First-principles data

Formula  Space group  Functional  Remark  Result
ZrWTe4  R3m  TM  -  density of states N(E) averaged over approximately E_F ± 0.2 eV 0.300 states/eV per atom
Ti4C2SnP  P-6m2  PET-OMAD-S (machine-learned potential)  -  B_0 154 GPa
Fe2Pd5Pt  I4/mmm  HSE06 hybrid DFT  -  total magnetic moment per atom 1.18 μB/atom
Zn4Pt2Rh  I4/mmm  PET-OMat-S (machine-learned potential)  doubtful: it relaxed to a cell whose proportions differ from the given one's by over 8%  lowest ω_opt(Γ) (< 0 if imaginary) 64.09 cm-1